Q: What does linear response in r2SCAN give for Ti4TaN5 in I4/m?
A: The EPC constant λ calculated with r2SCAN is 0.92.

Q: What does linear response in r2SCAN give for BaBi3Ca2 in P-62m, no. 189?
A: The EPC constant λ calculated with r2SCAN is 0.23.

Task: estimate the linear response in r2SCAN result for Ti3Mo4C7 in R-3m.
Answer: EPC constant λ calculated with r2SCAN 0.22

Task: estimate the linear response in r2SCAN result for Sr2Pt2Au in Immm.
Answer: EPC constant λ calculated with r2SCAN 0.28

Q: What does linear response in r2SCAN give for LiLa2Mg3 in R-3m?
A: The EPC constant λ calculated with r2SCAN is 0.73.

Task: estimate the linear response in r2SCAN result for Hf3N5NbTi in Cm, no. 8.
Answer: EPC constant λ calculated with r2SCAN 0.88

Task: estimate the linear response in r2SCAN result for Sc3SiB5 in R32.
Answer: EPC constant λ calculated with r2SCAN 0.29

Q: What does linear response in r2SCAN give for ScZr3 in Pm-3m, no. 221?
A: The EPC constant λ calculated with r2SCAN is 1.37.

Task: estimate the linear response in r2SCAN result for AgCdCu4Se4Sn2Te4 in P-42m, no. 111.
Answer: EPC constant λ calculated with r2SCAN 0.14

Task: estimate the linear response in r2SCAN result for AgPt2Ra2 in Immm, no. 71.
Answer: EPC constant λ calculated with r2SCAN 0.31

Task: estimate the linear response in r2SCAN result for CInTi2 MAX phase.
Answer: EPC constant λ calculated with r2SCAN 0.13

Q: What does linear response in r2SCAN give for ThTl3 in Pm-3m, no. 221?
A: The EPC constant λ calculated with r2SCAN is 0.45.

Task: estimate the linear response in r2SCAN result for MoZn2 in P6_3/mmc, no. 194.
Answer: EPC constant λ calculated with r2SCAN 0.54

Q: What does linear response in r2SCAN give for Ti2TaMoC4 in P2/m?
A: The EPC constant λ calculated with r2SCAN is 0.80.

Task: estimate the linear response in r2SCAN result for HfTiPt6 in P63/mmc.
Answer: EPC constant λ calculated with r2SCAN 0.080

Task: estimate the linear response in r2SCAN result for Mo3NNb in P4/nmm, no. 129.
Answer: EPC constant λ calculated with r2SCAN 0.34

Q: What does linear response in r2SCAN give for Ga3Hf2Zr3 in P6_3/mcm, no. 193?
A: The EPC constant λ calculated with r2SCAN is 0.77.

Q: What does linear response in r2SCAN give for CsNb6S8 in P-6, no. 174?
A: The EPC constant λ calculated with r2SCAN is 0.48.

Q: What does linear response in r2SCAN give for KZr5N6 in P-3m1?
A: The EPC constant λ calculated with r2SCAN is 0.87.

Q: What does linear response in r2SCAN give for La4Sb3 in I4/mmm, no. 139?
A: The EPC constant λ calculated with r2SCAN is 1.02.

Q: What does linear response in r2SCAN give for ZrPd2Be3 in P6/mmm?
A: The EPC constant λ calculated with r2SCAN is 1.35.

Q: What does linear response in r2SCAN give for Ac2PbSe in Cmcm, no. 63?
A: The EPC constant λ calculated with r2SCAN is 0.66.

Q: What does linear response in r2SCAN give for CGeMoZr in P-6m2, no. 187?
A: The EPC constant λ calculated with r2SCAN is 0.57.

Task: estimate the linear response in r2SCAN result for B2CV2 in R-3m, no. 166.
Answer: EPC constant λ calculated with r2SCAN 0.99

Task: estimate the linear response in r2SCAN result for Y2PaRh2 in C2/c.
Answer: EPC constant λ calculated with r2SCAN 0.85